{"compound": "orthorhombic Si₂Zr", "space_group": "#63", "system": "Y impurity, chemical potentials bounded by the elemental phases or spontaneous vacancy formation, competing compounds not considered", "method": "PBEsol on r2SCAN geometries", "remark": "the same calculation in r2SCAN missed its lab check", "equilibrium Ea for Zr-vacancy-assisted diffusion from the ground-state site, Zr-rich [eV]": 8.84, "Q (V_Zr mechanism, equilibrium, Si-rich, from the most stable site) [eV]": 6.56}
{"compound": "cubic CZr", "space_group": "#225", "system": "Li impurity, chemical potentials bounded by the elemental phases or spontaneous vacancy formation, competing compounds not considered", "method": "optB86b-vdW on r2SCAN geometries", "remark": "the same calculation in r2SCAN missed its lab check", "equilibrium Ea for Zr-vacancy-assisted diffusion from the ground-state site, Zr-rich [eV]": 11.72, "Q (V_Zr mechanism, equilibrium, C-rich, from the most stable site) [eV]": 9.35}
{"compound": "hexagonal B₂Zr", "space_group": "#191", "system": "Pt impurity, chemical potentials bounded by the elemental phases or spontaneous vacancy formation, competing compounds not considered", "method": "r2SCAN", "remark": "this method missed its lab check; may not be converged with the cell's size; this route is in doubt", "equilibrium Ea for Zr-vacancy-assisted diffusion from the ground-state site, Zr-rich [eV]": 12.89, "Q (V_Zr mechanism, equilibrium, B-rich, from the most stable site) [eV]": 6.02}